Simulation summary

[BEEF-vdW] gamma-Ba4Ta2O9 (space group #176), point defect Pb_Ta, 1 in 4: substitution energy = 9.5 eV
[r2SCAN] Sc4Pt2AuAg (space group #166), point defect Pt_Au^{0}, 32-atom cell: average nearest-neighbor outward relaxation at the defect site = -0.038 Å, maximum displacement of a host atom from its unrelaxed position = 0.040 Å
[HSE06] MnRh2Ga (110) surface (space group #225), 6.3 Å film: near-Fermi-level density of states (DOS, window half-width ≈ 0.2 eV) = 0.317 states/eV per atom, largest atomic spin magnetic moment = 4.406 μ_B
[HSE06+D3(BJ)] Pt5PdSe12 (space group #12), point defect As_Se (site 4 of 4), 1 in 24: near-Fermi-level density of states (DOS, window half-width ≈ 0.4 eV) = 0.112 states/eV per atom